We ran rev-vdW-DF2 on Ta(NtBu)(NMe2)3 adsorbed on bare Cu(111) (coverage 0.67 per nm², intact) and found that its min. d(Ta–Cu), adsorbate Ta to surface Cu is 2.89 Å.